rev-vdW-DF2 gives the band of the C-H stretch of CH bonded to two C and Hf (5 modes per cell) at the reacting site before the step O-Hf(C5H5)(NMe2)(OH)* + H2O → O-Hf(C5H5)(OH)2* + HNMe2 (earlier: HfCp(NMe2)3 binds at O-H and loses NMe2 as HNMe2, then H2O replaces the grafted group's NMe2 with OH, releasing HNMe2) on alpha-cristobalite SiO2 (101) surface carrying 4.9 × 10¹⁴ single silanols/cm² (1.6 nm² cell) (remark: such values missed their lab check in r2SCAN+rVV10) a harmonic vibrational frequency (intensity-weighted average) of 3139 cm⁻¹.
r2SCAN predicts that an O atom (bonded to 4 In; 3.53 Å from the defect) at interstitial H (charge +1; as a hydroxyl; nearest metals Zn at 2.5 Å, In at 2.8 Å, In at 2.9 Å, In at 2.9 Å and In at 3.0 Å) in a-InGaZnO (In:Ga:Zn = 10:1:1) (remark: not checked against measurements; a learned potential made the glass; without the cell's charged background, about 0.2 eV higher per unit of positive charge; with the core hole its sign may differ) has an O 1s binding energy shift in the initial-state approximation, relative to the O mean in the pristine film of 0.14 eV and an O 1s binding energy shift in the initial-state approximation, relative to the same atom without the defect of 0.19 eV.
r²SCAN+rVV10 predicts that the band of the symmetric Rh-C stretch of CH3 bonded to two Rh (one mode per cell) at the reacting site after the step OMe* → O* + CH3* (earlier: OMe is adsorbed alone) on Rh(111) with no preadsorbed species (1.0 nm² cell) (remark: not checked against measurements; the product may have lower forms) has an out-of-plane IR intensity per cell of 0.2 km/mol.
ωB97M-V//ωB97X-D3(BJ) predicts that the reactant complex of the gas-phase protolysis TaBr5 + CH3SH → Ta(CH3S)Br4 + HBr (singlet) (remark: not checked against measurements) has an enthalpy at 298 K with respect to the infinitely separated reactants of -73.6 kJ/mol.